{"formula": "TiBr4 adsorbed on N/Ti-terminated TiN(100)", "xc": "r2SCAN+rVV10//rev-vdW-DF2", "remark": "the same calculation in rev-vdW-DF2 missed its lab check", "adsorption energy (negative values indicate binding) [eV]": -4.34, "E_form (ref. Ti(s), HBr(g), H2(g)) [eV]": -9.51}
{"formula": "N2O adsorbed on amorphous SiO2 with 4.1 OH per nm²", "case": "coverage 0.69 per nm², intact", "xc": "r2SCAN+rVV10", "remark": "this method missed its lab check; one small patch, and a learned potential made the glass; the surface is metastable, as it has a lower form", "E_ads (negative for stable adsorption) [eV]": -0.39}
{"formula": "IrO3 adsorbed on the Ir(211) surface", "xc": "RPBE//rev-vdW-DF2", "remark": "the same calculation in rev-vdW-DF2 missed its lab check", "adsorption energy (negative values indicate binding) [eV]": -2.98, "E_form (ref. Ir(s), H2O(g), H2(g)) [eV]": 3.00}
{"formula": "HCl on Al/Co-terminated CoAl(110)", "xc": "RPBE//rev-vdW-DF2", "remark": "the same calculation in rev-vdW-DF2 missed its lab check", "adsorption energy (negative values indicate binding) [eV]": -0.01}